- thortveitite-type yttrium disilicate, B substituting for Si (B_Si), 1/6 substitution: HSE06 hybrid DFT computed widest DOS gap near the Fermi level EF 3.888 eV, computed ε(lowest unoccupied) − ε(highest occupied) 2.295 eV, net spin magnetisation per cell 1 μB, largest local spin magnetic moment μ_spin 0.663 μB